Simulation summary

1. tetragonal SrMgAg5 (space group I-4m2): MACE-MPA-0 (machine-learned potential) average volume per atom 21.5 Å3/atom